DFT results

Formula & Case & Functional & Remark & Transition level above valence band of amorphous In3GaZn2O8 (0/-1) [eV] \\
\hline
interstitial-type F defect near the boundary of non-crystalline HfO$_{2}$ on non-crystalline In$_{3}$GaZn$_{2}$O$_{8}$ & distance to interface 2 = 0.6 Å, in a-HfO$_{2}$, CN(Hf) = 1 at q = +1, CN(Hf) = 2 at q = -1 & TASK & one site in one model; a metastable level in HSE06; includes a wider rearrangement of the stack; not converged with the cell's size; the same calculation in HSE06 missed its lab check & 0.21 \\